Relaxed structures from a DFT study of B on Ga's site at the Sb core of the 90° Shockley partial in GaSb (F-43m)

They can include metastable forms and reference structures, such as a clean host or a free molecule. Learned potentials proposed many of the starting structures, and made any amorphous part.

The defect in the dipole's cell (BGa287Sb288, charge -3, net moment 1 μB), relaxed in r2SCAN:
576
Lattice="21.2393 -21.3152 0.0118 23.7565 21.3152 -0.032 0 0 17.3492" pbc="T T T"
Sb 22.107 -18.213 0.028
Ga 24.581 -17.312 0.019
Sb 16.953 -14.669 0.015
Sb 24.48 -14.653 0.011
Ga 19.462 -13.769 0.018
Ga 26.946 -13.714 0.002
Sb 11.879 -11.135 0.02
Sb 19.439 -11.103 0.011
Ga 21.95 -10.211 0.008
Sb 21.997 -7.549 0.008
Ga 16.985 -6.659 0.001
Ga 31.927 -6.688 0.002
Ga 9.309 -6.632 0.014
Ga 24.508 -6.648 0.004
Sb 9.22 -3.964 0.019
Sb 17.114 -3.995 -0.005
Sb 24.649 -3.988 0.007
Sb 31.975 -4.045 -0.012
Ga 4.159 -3.106 0.022
Ga 19.668 -3.114 0.002
Ga 27.17 -3.08 0.002
Sb 20.024 -0.466 0.003
Sb 41.36 -0.477 0.002
Ga 22.547 0.446 -0.005
Ga 38.835 0.374 -0.012
Sb 38.315 3.016 0.014
Sb 22.847 3.098 -0.008
Sb 15.508 3.235 -0.005
Ga 33.075 3.825 0.039
Ga 25.372 4.003 -0.013
Ga 40.81 3.98 0.007
Ga 17.986 4.057 -0.006
Sb 33.099 6.541 0.009
Sb 18.058 6.69 -0.011
Sb 25.493 6.662 -0.012
Ga 28.016 7.545 -0.014
Ga 35.623 7.472 0.002
Ga 20.544 7.565 -0.013
Sb 20.573 10.209 -0.013
Sb 28.06 10.21 -0.012
Ga 15.616 11.04 -0.014
Ga 23.06 11.107 -0.014
Ga 30.581 11.091 -0.01
Sb 15.599 13.665 -0.002
Sb 23.029 13.759 -0.014
Sb 30.559 13.762 -0.015
Ga 25.519 14.654 -0.013
Sb 25.423 17.309 -0.013
Ga 20.414 18.181 -0.015
Ga 34.457 -3.208 0.127
Sb 3.797 -0.449 0.116
Ga 1.259 0.447 0.067
Ga 8.604 0.429 0.079
Ga 14.943 0.674 0.343
Sb 34.867 -0.591 0.589
Ga 12.656 0.663 1.342
Sb 13.233 -3.872 2.001
Sb 11.869 3.155 2.021
Sb 30.624 -11.082 2.139
Ga 13.176 -6.564 2.094
Ga 15.863 -3.054 2.141
Sb 37.528 -0.632 2.072
Ga 26.328 0.45 2.119
Sb 26.623 3.105 2.142
Ga 29.188 3.968 2.133
Ga 7.024 4.059 2.124
Ga 14.279 4.151 2.128
Sb 29.283 6.643 2.143
Ga 9.41 7.605 2.094
Sb 18.357 -18.219 2.202
Ga 20.847 -17.31 2.197
Sb 20.738 -14.653 2.184
Sb 28.185 -14.615 2.153
Ga 15.611 -13.866 2.185
Ga 23.232 -13.756 2.177
Sb 15.632 -11.158 2.173
Sb 23.207 -11.096 2.172
Ga 33.118 -10.252 2.156
Ga 10.624 -10.187 2.188
Ga 18.156 -10.238 2.181
Ga 25.7 -10.18 2.17
Sb 18.211 -7.557 2.186
Sb 33.112 -7.626 2.166
Sb 10.639 -7.484 2.178
Sb 25.752 -7.524 2.168
Ga 35.611 -6.848 2.197
Ga 20.742 -6.668 2.177
Ga 28.254 -6.614 2.157
Sb 35.588 -4.246 2.248
Sb 5.465 -3.974 2.198
Sb 20.882 -4.002 2.184
Sb 28.404 -3.95 2.163
Ga 37.993 -3.244 2.151
Ga 23.417 -3.096 2.169
Ga 7.971 -3.026 2.233
Ga 30.93 -3.046 2.181
Sb 16.413 -0.436 2.24
Sb 23.76 -0.447 2.165
Sb 31.475 -0.381 2.171
Ga 18.905 0.441 2.197
Ga 42.506 0.443 2.183
Sb 34.162 2.698 2.227
Sb 4.59 3.1 2.176
Sb 19.141 3.099 2.164
Ga 36.832 3.687 2.177
Ga 21.638 3.998 2.163
Sb 36.843 6.451 2.159
Sb 21.756 6.655 2.158
Sb 14.345 6.762 2.159
Ga 31.829 7.505 2.157
Ga 16.842 7.564 2.16
Ga 24.257 7.557 2.157
Sb 16.853 10.192 2.162
Sb 24.303 10.216 2.157
Sb 31.862 10.197 2.153
Ga 19.331 11.086 2.154
Ga 26.809 11.112 2.157
Sb 19.296 13.727 2.151
Sb 26.791 13.774 2.158
Ga 21.767 14.633 2.154
Ga 29.301 14.674 2.161
Sb 21.665 17.281 2.15
Ga 24.129 18.19 2.151
Sb 23.782 20.847 2.174
B 33.693 0.349 2.319
Ga 5.098 0.456 2.265
Sb 7.689 -0.36 2.42
Sb 12.67 -0.384 3.872
Ga 12.085 -2.983 4.224
Sb 34.822 -0.476 4.189
Ga 10.665 4.113 4.22
Sb 10.651 6.742 4.244
Sb 24.481 -14.649 4.345
Ga 19.446 -13.791 4.349
Ga 26.958 -13.744 4.335
Sb 11.876 -11.151 4.347
Sb 19.435 -11.124 4.342
Sb 26.925 -11.091 4.333
Ga 14.382 -10.193 4.327
Ga 21.946 -10.223 4.339
Ga 29.408 -10.192 4.314
Sb 22 -7.561 4.336
Sb 14.41 -7.491 4.301
Sb 29.434 -7.549 4.326
Ga 31.926 -6.694 4.332
Ga 24.508 -6.647 4.331
Sb 32.015 -4.056 4.346
Sb 39.227 -4.082 4.336
Sb 24.652 -3.991 4.327
Ga 19.627 -3.095 4.345
Ga 27.169 -3.083 4.322
Sb 41.272 -0.487 4.317
Sb 27.527 -0.44 4.293
Ga 1.245 0.448 4.349
Ga 30.075 0.458 4.285
Sb 38.256 2.967 4.34
Sb 15.429 3.1 4.271
Sb 22.86 3.1 4.326
Sb 30.39 3.1 4.34
Sb 8.201 3.227 4.326
Ga 40.764 3.942 4.327
Ga 17.917 3.983 4.327
Ga 25.388 4.002 4.316
Sb 18.03 6.638 4.329
Sb 33.072 6.561 4.32
Sb 25.508 6.667 4.319
Ga 20.52 7.534 4.326
Ga 35.611 7.451 4.321
Ga 13.123 7.611 4.326
Ga 28.035 7.556 4.314
Sb 13.119 10.232 4.325
Sb 20.556 10.185 4.324
Sb 28.086 10.23 4.318
Ga 15.624 11.04 4.34
Ga 23.045 11.089 4.326
Ga 30.613 11.132 4.322
Sb 23.012 13.744 4.326
Sb 30.624 13.823 4.322
Ga 18.06 14.6 4.323
Ga 25.502 14.638 4.324
Sb 25.393 17.293 4.323
Ga 20.421 18.185 4.318
Sb 22.118 -18.21 4.36
Ga 24.593 -17.303 4.356
Sb 16.935 -14.704 4.351
Ga 16.955 -6.626 4.351
Ga 9.393 -6.513 4.355
Sb 17.051 -3.949 4.361
Sb 9.42 -3.8 4.36
Ga 4.12 -3.121 4.353
Ga 34.463 -3.104 4.355
Sb 3.761 -0.461 4.36
Sb 19.987 -0.446 4.419
Ga 38.668 0.305 4.367
Ga 15.155 0.426 4.389
Ga 22.537 0.446 4.354
Ga 32.994 3.863 4.352
Sb 15.608 13.657 4.356
Ga 8.798 0.662 4.694
Ga 11.078 0.654 5.696
Sb 11.815 3.146 6.368
Ga 9.422 7.588 6.432
Sb 18.336 -18.236 6.524
Ga 20.829 -17.325 6.524
Sb 20.727 -14.665 6.519
Sb 28.183 -14.607 6.517
Ga 15.626 -13.833 6.511
Ga 23.223 -13.768 6.514
Sb 15.642 -11.139 6.492
Sb 23.194 -11.107 6.509
Sb 30.632 -11.089 6.475
Ga 10.622 -10.198 6.513
Ga 18.165 -10.237 6.506
Ga 25.686 -10.196 6.497
Ga 33.116 -10.224 6.499
Sb 18.223 -7.565 6.499
Sb 33.117 -7.601 6.503
Sb 10.637 -7.495 6.518
Sb 25.726 -7.542 6.501
Ga 35.598 -6.754 6.509
Ga 20.75 -6.674 6.5
Ga 13.17 -6.572 6.489
Ga 28.223 -6.643 6.494
Sb 35.61 -4.14 6.507
Sb 5.437 -4.009 6.51
Sb 20.889 -4.013 6.494
Sb 28.341 -3.993 6.5
Sb 13.222 -3.876 6.479
Ga 38.044 -3.172 6.517
Ga 7.93 -3.056 6.507
Ga 23.421 -3.105 6.491
Ga 30.843 -3.107 6.5
Sb 23.773 -0.457 6.493
Sb 31.177 -0.469 6.493
Ga 33.75 0.313 6.502
Ga 42.508 0.424 6.484
Ga 26.296 0.465 6.46
Sb 34.244 2.973 6.536
Sb 4.588 3.112 6.514
Sb 19.117 3.088 6.501
Sb 26.602 3.115 6.496
Ga 36.882 3.786 6.512
Ga 14.3 4.012 6.457
Ga 21.63 3.982 6.492
Ga 29.146 4.006 6.505
Ga 7.033 4.071 6.521
Sb 36.867 6.513 6.496
Sb 21.752 6.644 6.494
Sb 14.326 6.661 6.475
Sb 29.27 6.667 6.495
Ga 16.814 7.532 6.498
Ga 24.258 7.541 6.491
Ga 31.823 7.502 6.493
Sb 16.841 10.172 6.512
Sb 24.299 10.201 6.492
Sb 31.859 10.194 6.49
Ga 19.323 11.072 6.494
Ga 26.806 11.092 6.489
Sb 19.292 13.715 6.495
Sb 26.778 13.754 6.489
Ga 21.763 14.636 6.495
Ga 29.284 14.646 6.485
Sb 21.663 17.288 6.494
Ga 24.13 18.198 6.495
Sb 23.822 20.86 6.5
Ga 15.815 -3.015 6.553
Sb 37.502 -0.608 6.551
Sb 7.343 -0.438 6.613
Ga 4.862 0.448 6.564
Ga 18.676 0.445 6.58
Sb 16.072 -0.352 6.737
Sb 11.078 -0.415 8.203
Ga 11.718 -3.011 8.55
Ga 29.408 -10.196 8.643
Sb 14.445 -7.538 8.635
Ga 38.81 0.319 8.645
Ga 22.544 0.446 8.649
Ga 29.936 0.455 8.616
Ga 10.68 4.095 8.556
Sb 10.643 6.724 8.6
Ga 13.126 7.575 8.637
Sb 13.121 10.202 8.639
Sb 22.107 -18.217 8.695
Ga 24.58 -17.314 8.69
Sb 16.941 -14.681 8.682
Sb 24.479 -14.655 8.682
Ga 19.45 -13.777 8.685
Ga 26.944 -13.716 8.673
Sb 11.875 -11.134 8.687
Sb 19.431 -11.111 8.681
Sb 26.917 -11.074 8.669
Ga 14.395 -10.222 8.663
Ga 21.941 -10.218 8.676
Sb 21.983 -7.557 8.677
Sb 29.431 -7.555 8.657
Ga 16.983 -6.661 8.671
Ga 24.491 -6.657 8.67
Ga 31.921 -6.689 8.668
Ga 9.31 -6.634 8.687
Sb 31.994 -4.053 8.67
Sb 39.217 -4.103 8.687
Sb 9.22 -3.965 8.692
Sb 17.112 -3.996 8.665
Sb 24.617 -4 8.672
Ga 34.481 -3.211 8.701
Ga 4.156 -3.11 8.696
Ga 19.666 -3.117 8.669
Ga 27.127 -3.094 8.661
Sb 34.897 -0.618 8.749
Sb 20.023 -0.469 8.667
Sb 41.347 -0.487 8.663
Sb 27.418 -0.443 8.661
Ga 1.252 0.442 8.732
Sb 38.29 2.975 8.663
Sb 8.263 3.109 8.658
Sb 22.846 3.097 8.667
Sb 30.393 3.089 8.667
Sb 15.512 3.235 8.669
Ga 33 3.908 8.7
Ga 25.37 3.999 8.67
Ga 40.776 3.967 8.657
Ga 17.991 4.056 8.67
Sb 33.064 6.596 8.682
Sb 18.061 6.69 8.67
Sb 25.497 6.659 8.666
Ga 28.02 7.546 8.671
Ga 35.608 7.473 8.66
Ga 20.548 7.564 8.664
Sb 20.572 10.21 8.666
Sb 28.061 10.209 8.666
Ga 15.605 11.078 8.67
Ga 23.061 11.104 8.662
Ga 30.586 11.079 8.667
Sb 15.575 13.711 8.685
Sb 23.026 13.757 8.663
Sb 30.561 13.753 8.661
Ga 18.053 14.586 8.668
Ga 25.517 14.651 8.661
Sb 25.418 17.307 8.66
Ga 20.407 18.176 8.664
Sb 3.792 -0.452 8.787
Ga 8.605 0.428 8.753
Ga 14.952 0.673 9.017
Ga 12.662 0.663 10.015
Sb 13.236 -3.871 10.675
Sb 11.872 3.156 10.695
Sb 28.185 -14.616 10.825
Ga 23.226 -13.765 10.846
Sb 15.644 -11.131 10.843
Sb 23.194 -11.108 10.842
Sb 30.628 -11.082 10.809
Ga 33.129 -10.257 10.82
Ga 25.684 -10.202 10.841
Sb 25.718 -7.551 10.838
Sb 33.126 -7.634 10.819
Ga 20.74 -6.667 10.85
Ga 28.214 -6.663 10.825
Ga 13.178 -6.563 10.766
Sb 28.32 -4.012 10.824
Ga 15.867 -3.053 10.815
Ga 23.399 -3.101 10.843
Ga 30.815 -3.128 10.828
Ga 38.024 -3.129 10.839
Sb 37.497 -0.552 10.754
Sb 31.087 -0.479 10.781
Ga 42.509 0.443 10.834
Ga 26.214 0.465 10.831
Sb 4.588 3.099 10.848
Sb 19.143 3.094 10.84
Sb 26.606 3.108 10.841
Ga 36.913 3.801 10.827
Ga 21.639 3.993 10.842
Ga 7.023 4.058 10.796
Ga 14.281 4.153 10.802
Sb 36.874 6.524 10.825
Sb 21.76 6.651 10.834
Sb 29.277 6.651 10.843
Sb 14.345 6.765 10.832
Ga 9.412 7.606 10.765
Ga 16.839 7.576 10.835
Ga 24.261 7.554 10.836
Sb 16.846 10.21 10.839
Sb 24.305 10.214 10.834
Sb 31.863 10.196 10.845
Ga 19.33 11.086 10.838
Ga 26.81 11.114 10.835
Sb 19.293 13.725 10.84
Sb 26.791 13.776 10.833
Ga 21.765 14.635 10.831
Ga 29.304 14.67 10.837
Sb 21.664 17.283 10.829
Ga 24.129 18.189 10.827
Sb 23.784 20.847 10.844
Sb 18.352 -18.219 10.852
Ga 20.841 -17.314 10.858
Sb 20.733 -14.657 10.851
Ga 15.636 -13.825 10.853
Ga 10.624 -10.185 10.86
Ga 18.166 -10.224 10.853
Sb 10.64 -7.482 10.85
Sb 18.212 -7.549 10.859
Ga 35.593 -6.737 10.884
Sb 35.585 -4.111 10.919
Sb 5.467 -3.977 10.871
Sb 20.87 -4.003 10.857
Ga 7.973 -3.027 10.907
Sb 16.421 -0.436 10.915
Sb 23.686 -0.447 10.857
Ga 33.659 0.312 10.933
Ga 18.918 0.436 10.874
Ga 5.095 0.456 10.936
Sb 34.274 2.954 10.867
Ga 29.175 3.981 10.851
Ga 31.828 7.503 10.865
Sb 7.687 -0.36 11.094
Sb 12.674 -0.384 12.546
Ga 12.088 -2.983 12.899
Ga 38.765 0.398 12.888
Sb 15.427 3.101 12.947
Ga 10.666 4.116 12.894
Sb 10.651 6.746 12.918
Sb 22.107 -18.212 13.03
Ga 24.584 -17.311 13.028
Sb 16.961 -14.671 13.018
Sb 24.47 -14.659 13.017
Ga 19.466 -13.775 13.02
Ga 26.948 -13.764 13.008
Sb 11.88 -11.132 13.023
Sb 19.443 -11.111 13.016
Sb 26.905 -11.117 13.005
Ga 14.39 -10.179 13.002
Ga 21.95 -10.221 13.013
Ga 29.388 -10.237 12.986
Sb 21.993 -7.561 13.012
Sb 29.389 -7.606 12.993
Sb 14.413 -7.481 12.976
Ga 31.888 -6.814 12.985
Ga 24.497 -6.656 13.007
Ga 16.96 -6.62 13.027
Ga 9.396 -6.514 13.03
Sb 31.904 -4.202 12.977
Sb 39.216 -4.055 13.011
Sb 24.624 -4.001 13.005
Sb 17.053 -3.945 13.039
Sb 9.423 -3.799 13.034
Ga 4.123 -3.119 13.027
Ga 19.63 -3.095 13.027
Ga 27.132 -3.102 12.993
Sb 3.761 -0.459 13.034
Sb 27.411 -0.452 12.994
Sb 41.32 -0.47 12.998
Ga 1.243 0.449 13.022
Ga 29.923 0.415 12.951
Sb 30.43 3.05 13.016
Sb 38.313 3.048 12.997
Sb 22.853 3.099 13.013
Sb 8.2 3.229 13
Ga 17.916 3.98 13
Ga 25.377 4.005 13.008
Ga 40.814 3.98 12.989
Sb 18.03 6.634 12.996
Sb 33.089 6.555 13.041
Sb 25.508 6.669 13.005
Ga 20.52 7.529 13.001
Ga 35.625 7.476 12.998
Ga 13.124 7.615 13
Ga 28.031 7.568 13.003
Sb 13.118 10.238 13
Sb 20.559 10.18 13
Sb 28.085 10.238 13.001
Ga 15.614 11.074 13.012
Ga 23.046 11.09 13.001
Ga 30.615 11.133 13.009
Sb 15.591 13.703 13.028
Sb 23.015 13.745 12.999
Sb 30.626 13.823 13.002
Ga 18.054 14.62 13.006
Ga 25.504 14.641 12.998
Sb 25.397 17.296 12.998
Ga 20.42 18.193 12.997
Ga 34.332 -3.264 13.101
Sb 19.98 -0.446 13.112
Ga 15.159 0.426 13.065
Ga 22.525 0.447 13.067
Ga 33.069 3.845 13.058
Ga 8.798 0.664 13.366
Sb 33.873 -0.667 13.498
Ga 11.079 0.654 14.368
Sb 31.277 -0.631 14.957
Sb 11.814 3.148 15.043
Ga 30.783 -3.218 15.128
Sb 37.706 -0.491 15.131
Ga 14.298 4.014 15.133
Ga 9.422 7.587 15.109
Sb 18.343 -18.219 15.205
Ga 20.837 -17.32 15.203
Sb 20.729 -14.66 15.196
Sb 28.182 -14.608 15.193
Ga 15.688 -13.77 15.185
Ga 23.224 -13.771 15.191
Sb 15.67 -11.094 15.169
Sb 23.189 -11.112 15.186
Sb 30.632 -11.09 15.153
Ga 10.625 -10.197 15.195
Ga 18.19 -10.211 15.183
Ga 25.679 -10.211 15.173
Ga 33.119 -10.227 15.181
Sb 25.711 -7.56 15.177
Sb 33.116 -7.603 15.182
Sb 10.638 -7.493 15.196
Sb 18.235 -7.545 15.178
Ga 35.6 -6.752 15.214
Ga 20.761 -6.663 15.182
Ga 28.206 -6.683 15.165
Ga 13.172 -6.57 15.168
Sb 5.439 -4.004 15.184
Sb 20.897 -4.005 15.179
Sb 28.289 -4.039 15.169
Sb 13.222 -3.875 15.156
Ga 7.933 -3.054 15.181
Ga 23.43 -3.101 15.183
Ga 37.976 -3.149 15.165
Ga 15.816 -3.015 15.232
Sb 23.786 -0.454 15.205
Ga 4.862 0.45 15.239
Ga 42.528 0.445 15.168
Ga 26.315 0.461 15.203
Sb 34.502 3.033 15.241
Sb 4.584 3.113 15.189
Sb 19.112 3.087 15.177
Sb 26.616 3.113 15.174
Ga 37.031 3.948 15.189
Ga 21.623 3.982 15.173
Ga 29.169 3.993 15.152
Ga 7.03 4.07 15.195
Sb 21.749 6.642 15.171
Sb 36.938 6.624 15.173
Sb 14.323 6.665 15.151
Sb 29.278 6.659 15.17
Ga 16.814 7.529 15.162
Ga 24.251 7.547 15.167
Ga 31.832 7.495 15.195
Sb 16.843 10.168 15.167
Sb 24.298 10.205 15.167
Sb 31.864 10.19 15.179
Ga 19.324 11.071 15.165
Ga 26.803 11.1 15.167
Sb 19.298 13.716 15.161
Sb 26.779 13.76 15.164
Ga 21.768 14.64 15.167
Ga 29.284 14.653 15.16
Sb 21.671 17.293 15.167
Ga 24.139 18.202 15.171
Sb 23.833 20.865 15.184
Sb 35.564 -4.123 15.255
Sb 7.344 -0.436 15.286
Ga 18.669 0.444 15.267
Sb 16.067 -0.352 15.418
Ga 35.221 0.447 15.482
Sb 11.076 -0.414 16.876
Ga 11.717 -3.01 17.225
Ga 10.678 4.095 17.231
Sb 26.919 -11.071 17.346
Ga 14.399 -10.221 17.345
Ga 29.41 -10.193 17.322
Sb 29.435 -7.55 17.335
Sb 14.447 -7.537 17.315
Sb 39.214 -4.08 17.32
Sb 27.632 -0.448 17.313
Ga 30.265 0.426 17.291
Sb 8.261 3.11 17.333
Sb 30.459 3.085 17.291
Sb 10.641 6.723 17.278
Ga 13.124 7.577 17.316
Sb 13.118 10.205 17.325
Ga 18.058 14.596 17.324
